When Ba4NdIr3O12 in C2/m is calculated with r2SCAN, the density is 8.02 g/cm³ and the energy above competing phases is -3 meV/atom.
We ran r2SCAN on NaNi2Ge in P63/mmc and found that its density is 4.98 g/cm³, its energy above competing phases is 107 meV/atom, its cohesive energy is 3.66 eV/atom and its states at Fermi level is 0.46 per eV per atom.
We ran rev-vdW-DF2 on WCl4 in C2/m and found that its density is 4.68 g/cm³ and its energy above competing phases is -24 meV/atom. When it is measured, the density is 4.62 g/cm³ (288 to 298 K).
We ran r2SCAN on SrSiO3 in R-3m and found that its density is 5.09 g/cm³, its energy above competing phases is 209 meV/atom and its cohesive energy is 6.06 eV/atom. Experiment gives SrSiO3 (hexagonal SrSiO3) a density of 3.65 g/cm³ (single crystal).
We ran r2SCAN on Ga4SnSb2Te in I-42m and found that its density is 5.43 g/cm³, its energy above competing phases is 18 meV/atom and its cohesive energy is 2.96 eV/atom.
We ran r2SCAN+rVV10 on KBaPSe4 in Pnma and found that its density is 4.02 g/cm³, its energy above competing phases is -1 meV/atom and its cohesive energy is 3.71 eV/atom.
We ran r2SCAN+rVV10 on TlTeS in P1 and found that its density is 6.68 g/cm³, its energy above competing phases is 32 meV/atom and its cohesive energy is 2.84 eV/atom.
We ran r2SCAN+rVV10 on CsPt2Bi2 in C2/m and found that its density is 10.34 g/cm³, its energy above competing phases is -14 meV/atom, its cohesive energy is 3.99 eV/atom and its states at Fermi level is 0.41 per eV per atom.
We ran r2SCAN on VW2C2 in R-3m and found that its density is 13.32 g/cm³, its energy above competing phases is 121 meV/atom, its cohesive energy is 7.37 eV/atom and its states at Fermi level is 0.46 per eV per atom.
We ran r2SCAN on YRh2Si2 in I4/mmm and found that its density is 7.17 g/cm³, its energy above competing phases is -102 meV/atom, its cohesive energy is 6.05 eV/atom and its states at Fermi level is 0.44 per eV per atom.
When Ni8Ru in I4/mmm is calculated with r2SCAN+rVV10, the density is 9.68 g/cm³, the energy above competing phases is 38 meV/atom, the cohesive energy is 5.07 eV/atom and the states at Fermi level is 0.78 per eV per atom.
We ran r2SCAN on CoRuF6 in R-3 and found that its density is 4.59 g/cm³, its energy above competing phases is -47 meV/atom and its cohesive energy is 4.13 eV/atom.